DFT results

Nb3 Sc2 Si4 (space group P21/c, #14)
functional: r2SCAN meta-GGA
ε_1 at 633 nm: 4.5
Im(ε) at 633 nm: 20

Rh2NiSi (space group Fm-3m)
functional: r2SCAN meta-GGA
ε_1 at 633 nm: 3.9
Im(ε) at 633 nm: 25

Ag3 Al2 Ga2 (space group C2/m, #12)
functional: r2SCAN meta-GGA
ε_1 at 633 nm: -6.4
Im(ε) at 633 nm: 29

Ge1 Pt1 Sr1 (space group P213, #198)
functional: r2SCAN meta-GGA
ε_1 at 633 nm: 1.3
Im(ε) at 633 nm: 18